Q: What does r²SCAN give for the (001) surface of Ag3SeF8 in C222 (ending in half a plane of AgF2 over Ag)?
A: The outward displacement of the outermost Ag atoms relative to the slab centre is 0.06 Å and the outward displacement of the outermost F atoms relative to the slab centre is 0.08 Å.

Q: What does r²SCAN with HSE06 band edges give for Sb on Ge's site in Mg2GeO4 in Fd-3m (in the growth that favours it most)?
A: The formation energy in the +1 charge state with the Fermi level at the valence band maximum is -2.37 eV, the formation energy in the 0 charge state with the Fermi level at the valence band maximum is 1.39 eV and the formation energy in the -1 charge state with the Fermi level at the valence band maximum is 5.94 eV.

Q: What does r²SCAN+rVV10 give for a randomly mixed alloy of V2O4.875Te0.125 in #59 (remark: The cell didn't keep the structure that is given, since its atoms moved up to 2.7 Å from their sites, so its values are those of a distorted form)?
A: The average sphere-integrated spin moment magnitude per V atom is 0.30 μB.

Task: estimate the r²SCAN+rVV10 with HSE06 band edges result for the point defect v(H) in CsRbPtH2 in #160 (3a (0, 0, 0.83)).
Answer: no-phonon line energy for electron trapping by the defect in charge state +1 2.00 eV, reorganization energy for electron capture by the q = +1 defect 1.03 eV, average phonon energy for electron capture in charge state +1 62 meV, classical NMP barrier (e⁻ capture, initial charge state +1) 0.23 eV, photoluminescence peak energy for radiative recombination of a conduction-band electron with the defect in charge state +1 0.97 eV and emission FWHM at 300 K for electron capture in charge state +1 0.65 eV

Task: estimate the r²SCAN with HSE06 band edges result for the point defect v(O) in Ba2Si3O8 in #4 (2a site, fractional coordinates 0.5, 0.36, 0.71, growth limit where the defect forms most readily) (remark: further charges may be stable).
Answer: formation energy in the 0 charge state with the Fermi level at the valence band maximum 0.85 eV

Q: What does r²SCAN with HSE06 band edges give for the point defect Eu(In) in InVO4-V (remark: further charges may be stable)?
A: The N_unpaired (q = 0) is 6 and the N_unpaired (q = -1) is 7.

Task: estimate the r²SCAN with HSE06 band edges result for the point defect Br(S) in enargite-type Cu3PS4 (4b site (0.24, 0.67, 0.62)).
Answer: N_unpaired (q = +1) 0.00, N_unpaired (q = 0) 1 and N_unpaired (q = -1) 0.00

Q: What does r²SCAN give for the point defect v(Cu)[0] in La3CuO6 in #10 (in the copper-rich limit)?
A: The E_f (unrelaxed) is 6.10 eV and the Δμ_tot is 1 μB.

Q: What does r²SCAN+rVV10 give for the (110) surface of ZnCr2Te4 in #227 (Te-terminated, with Cr beneath)?
A: The vacuum work function is 5.23 eV.

Task: estimate the r²SCAN result for the (10-10) surface of hexagonal BaVSe3 (BaSe-terminated, with 2 Se beneath).
Answer: site-projected magnetic moment of the outermost V atoms 1.45 μB

Task: estimate the r²SCAN+U result for the Ca_Ti + Ti_Ca antisite pair in CaTi4O8 in #2 (charge: 0).
Answer: close anti-site pair energy 1.83 eV

Task: estimate the r²SCAN with HSE06 band edges result for the point defect Tm(Mg) in Mg3V2O8 in #166.
Answer: zero-phonon line energy E_ZPL for capture of a hole by the defect with charge 0 3.97 eV, structural relaxation energy after a defect of charge 0 captures a hole 0.40 eV, mean phonon energy of the q → q + 1 hole-capture transition with q = 0 92 meV, lower-bound estimate of the Huang–Rhys parameter S for hole trapping in charge state 0 4.3, classical activation energy for non-radiative capture of a hole by the defect with charge 0 8.04 eV and photoluminescence peak energy for radiative recombination of a valence-band hole with the defect in charge state 0 3.58 eV

Q: What does r²SCAN give for Sb at infinite dilution in tetragonal WSi2 in #139 (remark: it replaces Si)?
A: The ΔH_soln (at solute saturation) is 2.30 eV and the ΔV is 9.4 Å³ per solute atom.

Task: estimate the HSE06 result for Li on Ga's site in wurtzite GaN in P63mc.
Answer: no-phonon line energy for electron trapping by the defect in charge state -1 2.06 eV, reorganization energy for electron capture by the q = -1 defect 0.65 eV, average phonon energy for electron capture in charge state -1 56 meV, lower bound to the Huang-Rhys S factor for electron capture at a centre in charge state -1 11.5, classical NMP barrier (e⁻ capture, initial charge state -1) 0.77 eV and photoluminescence peak energy for radiative recombination of a conduction-band electron with the defect in charge state -1 1.41 eV

Task: estimate the r²SCAN+rVV10 with HSE06 band edges result for Ag on In's site in Ag2In2SeS3 in C2 (in the growth that favours it most) (remark: further charges may be stable).
Answer: ΔHf (EF = E_VBM + Eg/2) 1.32 eV

Task: estimate the r²SCAN with HSE06 band edges result for interstitial Si in chalcopyrite CdSiAs2 in I-42d.
Answer: zero-phonon line energy E_ZPL for capture of a hole by the defect with charge 0 0.73 eV, structural relaxation energy after a defect of charge 0 captures a hole 0.20 eV, mean phonon energy of the q → q + 1 hole-capture transition with q = 0 20 meV, lower-bound estimate of the Huang–Rhys parameter S for hole trapping in charge state 0 9.9, classical activation energy for non-radiative capture of a hole by the defect with charge 0 0.35 eV and photoluminescence peak energy for radiative recombination of a valence-band hole with the defect in charge state 0 0.53 eV

Task: estimate the r²SCAN with HSE06 band edges result for the point defect La(Ca) in Ca5ZnO6 in #12 (4h site at (0, 0.17, 0.5), under the most favorable growth conditions for the defect).
Answer: ΔHf (EF = E_VBM + Eg/2) 0.09 eV

Task: estimate the r²SCAN+rVV10 result for the (01-2) surface of C22H18CuLu2N2O18 in #2 (terminated by 2 H, with H (out of HO), half a plane of C, O (out of HO), O and C3H beneath).
Answer: site-projected magnetic moment of the outermost Cu atoms 0.67 μB

Q: What does r²SCAN+rVV10 give for C7H5CuN4S in #14?
A: The vertical distance between the top and bottom atoms of a layer is 16.55 Å, the bulk interlayer spacing is 17.02 Å and the shortest interlayer contact is 2.36 Å.

Task: estimate the r²SCAN+rVV10 result for the (01-120) surface of HgGa4Sb4Te in #160 (HgGa4Sb4Te-terminated, with HgGa4Sb4Te beneath, from the bulk band edges).
Answer: ionization potential (IP) 4.78 eV

Task: estimate the r²SCAN result for NbAs2 in #12.
Answer: NN As–As separation 2.45 Å and nearest-neighbour bond length d(Nb–As) 2.67 Å

Q: What does r²SCAN with HSE06 band edges give for the point defect Sr(Bi) in SrBi6O4(PO4)4 in #2 (Wyckoff position 2i (0.44, 0.79, 0.08)) (remark: further charges may be stable)?
A: The acceptor level (−/0) above Ev is 0.84 eV and the acceptor level (−/0) below Ec is 4.09 eV.

Task: estimate the r²SCAN+rVV10 result for BiSbAs2 in R3m.
Answer: N(EF) with SOC 0.16 per eV per atom

Task: estimate the r²SCAN with HSE06 band edges result for Zn vacancy in ZnSn2O5 in Cmcm (in the growth that favours it most) (remark: further charges may be stable).
Answer: ΔHf (EF = E_VBM + Eg/2) 3.40 eV

Task: estimate the r²SCAN+rVV10 with HSE06 band edges result for the point defect Te(Hg) in HgBeTe2 in #122.
Answer: N_unpaired (q = +2) 0.00, N_unpaired (q = +1) 1, N_unpaired (q = 0) 0.00, N_unpaired (q = -1) 1 and N_unpaired (q = -2) 0.00

Q: What does r²SCAN give for the (100) surface of Nb3Rh in Pm-3n (ending in half a plane of Nb over Nb2Rh)?
A: The surface energy γ is 2.68 J m⁻².

Q: What does HSE06 give for the (010) surface of GeSe2 in #72 (Se-terminated, with Ge beneath, from the bulk band edges)?
A: The conduction band minimum below the vacuum level is 4.56 eV.

Q: What does r²SCAN+rVV10 give for Sr6PN in C2/m?
A: The E_f is -0.58 eV atom⁻¹.

Q: What does DD-RSH-CAM give for the point defect La(Ba) in Ba5SrO6 in #12 (on the 4g position, fractional coordinates 0, 0.34, 0)?
A: The donor level (0/+) above Ev is 4.78 eV and the donor level (0/+) below Ec is 0.00 eV.

Task: estimate the HSE06 result for the (001) surface of post-perovskite MgGeO3 (MgO-terminated, with O beneath, from the bulk band edges).
Answer: conduction band minimum below the vacuum level 2.85 eV

Q: What does HSE06 give for SiS in #36?
A: The computed energy band gap of an isolated layer is 1.11 eV.

Q: What does r²SCAN give for the (0001) surface of TbRhIn in #189 (Tb3Rh-terminated, with Rh2In3 beneath and, on the other side, Rh2In3-terminated, with Tb3Rh beneath)?
A: The mean surface energy γ is 1.36 J m⁻² and the mean tensile surface stress averaged over in-plane directions is 0.8 N/m.